Simulation summary

triclinic Sn6As2Se3S [P-1, #2], neutral missing Se atom (site 2 of 2), 36-site supercell by r2SCAN meta-GGA → mean outward shift of the defect site's first shell of neighbours -0.035 Å, largest shift of a host atom 0.372 Å
SrInBi2 [P4/mmm], neutral Sr-on-In antisite, 32-atom cell by r2SCAN meta-GGA → mean outward shift of the defect site's first shell of neighbours 0.040 Å, largest shift of a host atom 0.181 Å
tetragonal Al2Pd9Nb [P4/mmm, #123], neutral missing Al atom, 48-site supercell by r2SCAN meta-GGA → mean outward shift of the defect site's first shell of neighbours 0.020 Å, largest shift of a host atom 0.129 Å
triclinic Ga6N2PAs3 [P1, #1], neutral missing Ga atom (site 5 of 6), 24-site supercell by r2SCAN meta-GGA (remark: doubtful: the result may have an error that comes from the set-up or the analysis) → mean outward shift of the defect site's first shell of neighbours 0.365 Å
orthorhombic SnPb3Se3Te [Amm2, #38], neutral missing Te atom, 32-site supercell by r2SCAN meta-GGA → mean outward shift of the defect site's first shell of neighbours -0.142 Å, largest shift of a host atom 0.308 Å
trigonal ZnMgSr [P31m, #157], neutral missing Mg atom, 27-site supercell by r2SCAN meta-GGA → mean outward shift of the defect site's first shell of neighbours 0.029 Å, largest shift of a host atom 0.373 Å
trigonal Ag2Ni7 [P-31m, #162], neutral missing Ni atom (next to 6 Ag and 6 Ni), 27-site supercell by DFT (PBEsol) → mean outward shift of the defect site's first shell of neighbours 0.000 Å, largest shift of a host atom 0.033 Å
CdZn2STe2 [I-4m2], neutral Te vacancy, 30-atom cell by r2SCAN meta-GGA → mean outward shift of the defect site's first shell of neighbours -0.194 Å, largest shift of a host atom 0.829 Å
monoclinic GaIn7As6Sb2 [Pm, #6], neutral missing Sb atom (next to 4 In), 32-site supercell by r2SCAN meta-GGA → mean outward shift of the defect site's first shell of neighbours -0.335 Å, largest shift of a host atom 0.654 Å
trigonal In3AgPdIrY3 [P3, #143], neutral missing In atom, 27-site supercell by r2SCAN meta-GGA → mean outward shift of the defect site's first shell of neighbours -0.640 Å, largest shift of a host atom 2.459 Å
tetragonal Nb2TaSi2 [P4/mbm, #127], neutral missing Ta atom, 30-site supercell by r2SCAN meta-GGA → mean outward shift of the defect site's first shell of neighbours -0.101 Å, largest shift of a host atom 0.107 Å
rhombohedral InCu2IrSc4 [R-3m, #166], neutral missing Ir atom, 32-site supercell by r2SCAN meta-GGA → mean outward shift of the defect site's first shell of neighbours 0.004 Å, largest shift of a host atom 0.086 Å
monoclinic Ti3Pb2SrO9 [Pm, #6], neutral missing Ti atom (site 2 of 3), 30-site supercell by r2SCAN meta-GGA → mean outward shift of the defect site's first shell of neighbours 0.265 Å, largest shift of a host atom 0.900 Å
monoclinic MnCa5P4 [Cm, #8], neutral Mn antisite on the Ca site (site 3 of 5), 30-site supercell by r2SCAN meta-GGA (remark: not the ground state) → mean outward shift of the defect site's first shell of neighbours -0.051 Å, largest shift of a host atom 0.253 Å
orthorhombic PtCa2O4 [Cmmm, #65], neutral missing Ca atom, 28-site supercell by r2SCAN meta-GGA → mean outward shift of the defect site's first shell of neighbours 0.119 Å, largest shift of a host atom 0.241 Å
rhombohedral ordered Sn0.25Ge0.75 [R3m, #160], neutral Sn antisite on the Ge site (site 6 of 6), 32-site supercell by r2SCAN meta-GGA → mean outward shift of the defect site's first shell of neighbours 0.111 Å, largest shift of a host atom 0.167 Å
cubic Cu4AgTi [F-43m, #216], neutral Ag antisite on the Cu site, 24-site supercell by r2SCAN meta-GGA → mean outward shift of the defect site's first shell of neighbours 0.067 Å, largest shift of a host atom 0.076 Å
tetragonal Ni9MoTi2 [P4/mmm, #123], neutral missing Ni atom (site 1 of 4), 48-site supercell by r2SCAN meta-GGA → mean outward shift of the defect site's first shell of neighbours -0.037 Å, largest shift of a host atom 0.165 Å
monoclinic ordered Sc0.5In0.5N [C2/c, #15], neutral missing N atom (next to 4 In and 2 Sc), 32-site supercell by r2SCAN meta-GGA → mean outward shift of the defect site's first shell of neighbours -0.003 Å, largest shift of a host atom 0.144 Å
monoclinic Al4Ga4N7P [Pm, #6], neutral Al antisite on the Ga site (site 4 of 4), 32-site supercell by r2SCAN meta-GGA → mean outward shift of the defect site's first shell of neighbours -0.046 Å, largest shift of a host atom 0.053 Å
cubic TcCa2LiH6 [Fm-3m, #225], neutral Tc antisite on the Li site, 40-site supercell by HSE06 hybrid DFT → mean outward shift of the defect site's first shell of neighbours -0.046 Å, largest shift of a host atom 0.046 Å
trigonal WTiP2 [P-3m1, #164], neutral missing Ti atom, 36-site supercell by r2SCAN meta-GGA → mean outward shift of the defect site's first shell of neighbours -0.023 Å, largest shift of a host atom 0.034 Å
WMo [R3], neutral W vacancy (14-fold site), 32-atom cell by r2SCAN meta-GGA → mean outward shift of the defect site's first shell of neighbours -0.028 Å, largest shift of a host atom 0.114 Å
monoclinic BiAgAuSe3 [P2_1/m, #11], neutral missing Ag atom, 24-site supercell by r2SCAN meta-GGA (remark: doubtful: the cells may differ in a second way, such as a distortion that only some of them made, so their differences needn't come from the stated change) → mean outward shift of the defect site's first shell of neighbours 0.237 Å, largest shift of a host atom 1.049 Å
Ti2TaNi2Al5 [P4/mbm], neutral Al-on-Ti antisite, 40-atom cell by r2SCAN meta-GGA → mean outward shift of the defect site's first shell of neighbours -0.013 Å, largest shift of a host atom 0.179 Å
rhombohedral AlScY6N8 [R-3m, #166], neutral missing Y atom (site 1 of 3), 48-site supercell by r2SCAN meta-GGA → mean outward shift of the defect site's first shell of neighbours 0.182 Å, largest shift of a host atom 0.189 Å
WMo15 [Cmmm], neutral Mo vacancy (site 1 of 7), 32-atom cell by r2SCAN meta-GGA → mean outward shift of the defect site's first shell of neighbours -0.017 Å, largest shift of a host atom 0.029 Å
KEuSiS4 [P21/m], neutral S vacancy (site 1 of 3), 28-atom cell by DFT (PBEsol) → mean outward shift of the defect site's first shell of neighbours 0.516 Å, largest shift of a host atom 0.516 Å
cubic Al3IrTi [Pm-3m, #221], neutral missing Ir atom, 30-site supercell by r2SCAN meta-GGA → mean outward shift of the defect site's first shell of neighbours 0.006 Å, largest shift of a host atom 0.064 Å
Ba2Pd4InSn3 [P-4m2], neutral Pd vacancy (site 2 of 3), 30-atom cell by r2SCAN meta-GGA → mean outward shift of the defect site's first shell of neighbours -0.058 Å, largest shift of a host atom 0.113 Å
orthorhombic Zr5C4N [Immm, #71], neutral missing Zr atom (site 3 of 3), 30-site supercell by r2SCAN meta-GGA → mean outward shift of the defect site's first shell of neighbours 0.152 Å, largest shift of a host atom 0.166 Å
Li2MnSnSe4 [I-4], neutral Sn vacancy, 32-atom cell by r2SCAN meta-GGA → mean outward shift of the defect site's first shell of neighbours -0.413 Å, largest shift of a host atom 0.655 Å